First-principles data

## Ir2Sc3 in No. 139
r2SCAN+rVV10 results
volume: 18.7 Å³/atom

## CaFe2O4-type In2SrO4
r2SCAN results
density: 6.81 g/cm³
energy above competing phases: -65 meV/atom
cohesive energy: 4.81 eV/atom

## Mo6NdTe8 in No. 148
r2SCAN+rVV10 results
density: 7.76 g/cm³
energy above competing phases: 35 meV/atom
states at Fermi level: 0.57 per eV per atom

## ZrTiPd in Amm2
r2SCAN results
formation energy: -0.42 eV/atom

## Y3PrS6 (30-1) in No. 11
r2SCAN+rVV10 results
surface energy: 0.77 J/m2

## Fe7Ni5 in Cmmm, (201) surface
r2SCAN results
work function: 4.93 eV

## Mn2HgCuO6 in No. 12
r2SCANh results
largest atomic moment: 2.52 μB
magnetisation: 0.00 T
lead of parallel spins over the best other order: -54 meV per magnetic atom

## ordered Mg0.2Zn0.8Se in No. 82
HSE06 results
computed least direct gap: 2.71 eV

## ScSbTe3 in No. 62
HSE06+D3 results
formation energy: -0.76 eV/atom

## La3Cu2 in I4/mmm
r2SCAN results
bulk modulus: 41 GPa

## CdBiO2Br in No. 107
r2SCAN+D4 results
density: 7.62 g/cm³
energy above competing phases: 50 meV/atom

## defect chalcopyrite Ga2CdSe4
PBEsol, with HSE06's band energies results
weighted electron mobility, the mobility times the density-of-states mass to the power 3/2: 36 cm²/(V s)
electron mobility along c: 420 cm²/(V s)

## Nb2NiMg2O8 in No. 15
r2SCAN+U results
free path beyond which half of the heat is carried at 300 K by the Boltzmann equation in r2SCAN+U: 34.5 nm
share of the heat-carrying phonons' scattering that is by four-phonon collisions at 300 K by the Boltzmann equation in r2SCAN+U: 6.0 %

## double perovskite MnNiLu2O6
Boltzmann equation in the hybrid HSE06 results
remark: without scattering by spins
ratio of the best direction's lattice thermal conductivity to the worst's at 300 K by the Boltzmann equation in HSE06: 1.15
lattice thermal conductivity in its worst direction at 300 K by the Boltzmann equation in HSE06: 5.53 W/(m K)
mean lattice thermal conductivity in HSE06 at 300 K: 6.02 W/(m K)

## SrBi3O7 in Pnma
r2SCAN results
volume: 16.4 Å³/atom

## SnZrGe in No. 63
the Boltzmann equation for a metal (on r2SCAN's electron-phonon coupling, with PBEsol's spin-orbit correction) results
mean free path of electrons at 300 K in r2SCAN, with any correction for spin-orbit coupling: 8.4 nm
phonon-limited resistivity at 300 K in r2SCAN, with any correction for spin-orbit coupling: 46.05 μΩ cm
resistivity at 300 K of a square wire 8 nm wide in r2SCAN, with any correction for spin-orbit coupling: 60.7 μΩ cm
Drude lifetime of the electrons at 300 K in r2SCAN, with any correction for spin-orbit coupling: 12.9 fs
ratio of the highest to the lowest resistivity by direction: 4.10
phonon-limited resistivity at 300 K along the best direction: 33.74 μΩ cm